With v2-sregTM, we obtain for a (110)-cut slab of ZrAuZn2 (~9 Å thick) (remark: doubtful) an electronic DOS in a window of about ±0.2 eV centered on the Fermi energy of 0.471 states/eV per atom. With BEEF-vdW, we obtain for the (10-10) CoPt surface (space group P-3m1, #164) (t_film = 9.2 Å) (remark: doubtful: the cells may differ in a second way, such as a distortion that only some of them made, so their differences needn't come from the stated change) an electronic DOS in a window of about ±0.2 eV centered on the Fermi energy of 1.019 states/eV per atom, a spin polarization near the Fermi level of -50.75 % and a largest on-site spin moment of 1.922 μ_B. Calculations on the (100) HfNi2Cu surface (space group I4/mmm, #139) (t_film = 5.6 Å) with DFT (r2SCAN) yield an electronic DOS in a window of about ±0.2 eV centered on the Fermi energy of 0.894 states/eV per atom. Calculations on a (100)-cut slab of ordered Hf0.8Ti0.2C (roughly 7 Å in thickness, a {310} face of the cubic parent, outermost carbon substituted with germanium) with DFT-PBEsol yield an electronic DOS in a window of about ±0.2 eV centered on the Fermi energy of 0.390 states/eV per atom. Calculations on PdHg (space group P213, #198) with r²SCAN+D3(BJ)-ATM+SOC yield an electronic DOS in a window of about ±0.2 eV centered on the Fermi energy of 0.385 states/eV per atom. With DFT (r2SCAN), we obtain for Rb2OsCl4Br2 (space group I4/mmm, #139) an electronic DOS in a window of about ±0.2 eV centered on the Fermi energy of 0.461 states/eV per atom, a spin polarization near the Fermi level of -100 % and a largest on-site spin moment of 1.539 μ_B. Calculations on the (100) PdAl3 surface (space group Pnma, #62) (t_film = 16.8 Å) with DFT (LDA) yield an electronic DOS in a window of about ±0.2 eV centered on the Fermi energy of 0.331 states/eV per atom. Calculations on CaLaYAg (space group P4mm) with DFT (r2SCAN) yield an electronic DOS in a window of about ±0.2 eV centered on the Fermi energy of 1.243 states/eV per atom.